Computed values

| crystal | system | theory | remark | ΔE_uptake of the ligand [eV] |
|---|---|---|---|---|
| F-covered monoclinic ZrO2(-111), 18.0 F atoms/nm² | reaction Zr(acac)3* + F* + Hacac(g) → Zr(acac)4* + HF(g) at a top Zr atom (originally bonded to 6 F; already out on the surface, 6.4 Å from its lattice site), for a reconstructed variant of the surface, lateral cell area 1.33 nm² | RPBE//r2SCAN+rVV10 | not checked against measurements; a state may be metastable; crowded by its periodic images; the surface has many rebuilt forms, and lower ones may exist; the surface is metastable, as it has a lower form | 2.14 |
| 5-coordinated surface site of GaF3 (01-12) | reaction Ga* + DME(g) → Ga(DME)* (DME = 1,2-dimethoxyethane) at a top Ga atom (originally bonded to 5 F), lateral cell area of 2.01 nm² | rev-vdW-DF2//r2SCAN+rVV10 | not checked against measurements | -1.62 |
| (-111) HfF4 | reaction Hf(C2H5)3* + F* + Zn(C2H5)2(g) → Hf(C2H5)4* + ZnF(C2H5)(g) at a top Hf atom (originally bonded to 6 F), lateral cell area of 1.78 nm² | HSE06-D3(BJ)//r2SCAN+rVV10 | not checked against measurements | 1.68 |
| fluorinated β-Ga2O3(010), with 11.6 F per nm² | reaction Ga(acnac)2* + F* + Hacnac(g) → Ga(acnac)3* + HF(g) (acnac = 4-iminopent-2-en-2-olate) at a top Ga atom (originally bonded to 3 F and 2 O), 1.37 nm² cell | HSE06-D3(BJ)//r2SCAN+rVV10 | not checked against measurements; a state may be metastable; the surface is metastable, as it has a lower form | -0.47 |
| β-ZrF4(100) with one added ZrF4 unit | reaction Zr* + CH3CN(g) → Zr(CH3CN)* at the added Zr atom (originally bonded to 6 F), 1.54 nm² cell | r2SCAN+rVV10 | not checked against measurements | -1.45 |
| six-coordinate site of α-AlF3(01-12) | reaction Al(py)* + pyridine(g) → Al(py)2* (py = pyridine) at a top Al atom (originally bonded to 6 F), lateral cell area of 1.92 nm² | r2SCAN+rVV10 | not checked against measurements; a state may be metastable | -0.32 |